Crystal & Space group & Functional & Result \\
\hline
MnFeRuGe & F-43m & r2SCAN & imaginary dielectric function ε$_{2}$ (interband only) at 3 eV 21; imaginary dielectric function ε$_{2}$ (interband only) at 5 eV 9.0 \\
orthorhombic LaNi$_{3}$Ga intermetallic & Imma & r2SCAN & imaginary dielectric function ε$_{2}$ (interband only) at 3 eV 11; imaginary dielectric function ε$_{2}$ (interband only) at 5 eV 6.9 \\
ScIr2Si2 & I4/mmm & r2SCAN & imaginary dielectric function ε$_{2}$ (interband only) at 0.5 eV 25; imaginary dielectric function ε$_{2}$ (interband only) at 0.75 eV 25; imaginary dielectric function ε$_{2}$ (interband only) at 1 eV 27; imaginary dielectric function ε$_{2}$ (interband only) at 1.25 eV 22; imaginary dielectric function ε$_{2}$ (interband only) at 1.5 eV 17; imaginary dielectric function ε$_{2}$ (interband only) at 2 eV 15 \\
WMo2PtN & P4/mmm & r2SCAN & imaginary dielectric function ε$_{2}$ (interband only) at 0.5 eV 112; imaginary dielectric function ε$_{2}$ (interband only) at 0.75 eV 64; imaginary dielectric function ε$_{2}$ (interband only) at 1 eV 45; imaginary dielectric function ε$_{2}$ (interband only) at 1.25 eV 37; imaginary dielectric function ε$_{2}$ (interband only) at 1.5 eV 33; imaginary dielectric function ε$_{2}$ (interband only) at 2 eV 19 \\
LaScZn2Al2 & P-3m1 & r2SCAN & imaginary dielectric function ε$_{2}$ (interband only) at 0.5 eV 25; imaginary dielectric function ε$_{2}$ (interband only) at 0.75 eV 24; imaginary dielectric function ε$_{2}$ (interband only) at 1 eV 24; imaginary dielectric function ε$_{2}$ (interband only) at 1.25 eV 20; imaginary dielectric function ε$_{2}$ (interband only) at 1.5 eV 20; imaginary dielectric function ε$_{2}$ (interband only) at 2 eV 21 \\
tetragonal cesium manganese phosphide CsMn$_{2}$P$_{2}$ & I4/mmm & r2SCAN & imaginary dielectric function ε$_{2}$ (interband only) at 3 eV 5.3; imaginary dielectric function ε$_{2}$ (interband only) at 5 eV 5.2 \\
tetragonal ZrRhPdZn intermetallic & I$\bar{4}$m2 & r2SCAN & imaginary dielectric function ε$_{2}$ (interband only) at 3 eV 16; imaginary dielectric function ε$_{2}$ (interband only) at 5 eV 12 \\
monoclinic Ta$_{5}$Cu intermetallic & C2/m & r2SCAN & imaginary dielectric function ε$_{2}$ (interband only) at 0.5 eV 77; imaginary dielectric function ε$_{2}$ (interband only) at 0.75 eV 66; imaginary dielectric function ε$_{2}$ (interband only) at 1 eV 52; imaginary dielectric function ε$_{2}$ (interband only) at 1.25 eV 42; imaginary dielectric function ε$_{2}$ (interband only) at 1.5 eV 34; imaginary dielectric function ε$_{2}$ (interband only) at 2 eV 25 \\